Calculated properties

1. Br6CaRbSb in P-31c, trigonal: hybrid DFT (HSE06) volume 40 Å³/atom
2. Co7Ge in Fm-3m, cubic: DFT (r2SCAN) density of states within about 0.2 eV of the Fermi level 0.667 states/eV per atom, spin polarisation near the Fermi level -47.60 %, largest spin moment on one atom 1.836 μB
3. AgAlCd2Te4 in I-42m, tetragonal: DFT (LDA) (remark: doubtful: it includes the strain energy of another functional's geometry) formation energy -0.3 eV/atom
4. Sn4SO7 in R3: DFT (PBEsol) (remark: doubtful: the gap is so narrow that the bands may be crossed or inverted) calculated band gap 0.1 eV
5. B2Fe2Li in I4/mmm, tetragonal: DFT (PBEsol) shear modulus (Hill average) 43.84 GPa, Young's modulus (Hill average) 121.9 GPa, Poisson's ratio (Hill average) 0.390
6. Au2CCoMg in P4/mmm, tetragonal, fixed MgRh2CoC cell: DFT (PBEsol) density of states within about 0.2 eV of the Fermi level 0.565 states/eV per atom, spin polarisation near the Fermi level -40.25 %, shear modulus (Hill average) 68.51 GPa, Young's modulus (Hill average) 190.6 GPa, elastic constant C11 583.0 GPa, elastic constant C12 230.4 GPa
7. Ag4GeS8TiZn2 in C2, monoclinic, fixed Ag4Zn2TiGeSe8 cell: mBJ calculated band gap 1.8 eV
8. NiPtTa5Ti in Pmm2, orthorhombic: DFT (r2SCAN) density of states within about 0.2 eV of the Fermi level 0.632 states/eV per atom
9. ordered Hf0.5Zr0.5SnO4 in Pm, monoclinic: DFT (r2SCAN) mean distance from the Sn site to its 5 nearest neighbours 2.091 Å
10. FScSe in C2/m, monoclinic: r2SCAN+D3(BJ) density 4.446 g/cm³, mean distance to the nearest neighbour 2.333 Å, lattice constant a 9.442 Å, lattice constant b 3.734 Å, lattice constant c 6.349 Å, β of the conventional cell 107.5 °
11. Al2AsGaP2 in I4mm, tetragonal, (110)-plane biaxial strain: +0.5%: DFT (r2SCAN) strain normal to the (110) plane -0.318 %
12. K2PdSe2 in Cmc21, on the lattice of K2PdS2: DFT (r2SCAN) (remark: doubtful) hole mass (harmonic mean over directions) 2.517 m_e
13. Ag2MgSe4Ti in I-4, tetragonal: BEEF-vdW (remark: without LO-TO splitting) highest zone-center phonon frequency 306 cm-1
14. MoSeTe3V in P3m1, trigonal: SOGGA (remark: doubtful: it includes the strain energy of another functional's geometry) formation energy -0.4 eV/atom
15. CoNi5Pd3Pt in Pm, monoclinic, (001)-plane biaxial strain: -1.5%: DFT (PBEsol) volume 12 Å³/atom
16. ordered Ga2Sb1.5As3.5 in R3, rhombohedral: MACE-MPA-0 (machine-learned potential) volume 27 Å³/atom